Computed values

SnTe5 (space group Cmcm)
functional: rev-vdW-DF2
formation energy: 0.06 eV per atom

TaCu2 (space group P6/mmm, No. 191), (11-20) surface, t_film = 8.4 Å
functional: DFT-HSE06
work function: 4.97 eV